the reaction MoO2Br2* + Al* → MoO2Br* + AlBr* on Mo(110)
functional: r2SCAN+rVV10//rev-vdW-DF2
remark: the same calculation in rev-vdW-DF2 missed its lab check; close to its periodic image, so may depend on the cell's size
E<sub>act</sub> vs. separately adsorbed reactants: 1.04 eV

elementary step *RuCl2(CO)3 + *BH2 → *RuCl(CO)3 + *BH2Cl on the Ru(0001) surface
functional: r2SCAN+rVV10//rev-vdW-DF2
remark: the same calculation in rev-vdW-DF2 missed its lab check; only an estimate, as no saddle converged
E<sub>act</sub> vs. separately adsorbed reactants: 0.47 eV